| compound | space group | functional | volume [Å³/atom] |
|---|---|---|---|
| Ca16N7O41Ta7Zr9 | P1, no. 1 | r2SCAN meta-GGA | 12.7 |
| Ca4GdBi3 | P-6c2 | r2SCAN meta-GGA | 32.1 |
| Hf5N5O2 | C2/m, no. 12 | r2SCAN meta-GGA | 11.6 |
| TaS | P-6m2 | r2SCAN meta-GGA | 15.3 |
| BaCoO6Te | P312, no. 149 | r2SCAN+U+rVV10 | 14.2 |
| AlGa2N3 | Imm2, no. 44 | r2SCAN meta-GGA | 11.1 |
| diaspore-type HO2Sc | - | r2SCAN meta-GGA | 9.9 |
| AlGeO3 | P-31m | HSE06 hybrid DFT | 11.6 |
| AuLi6 | Cmcm, no. 63 | DFT (PBEsol) | 18.1 |
| Al10GdRu2 | Cmcm, no. 63 | r2SCAN meta-GGA | 16.1 |
| Au3GeLa4 | Pmm2, no. 25 | r2SCAN meta-GGA | 27.8 |
| GeIn4La3 | I4/mcm, no. 140 | r2SCAN+rVV10 | 28.2 |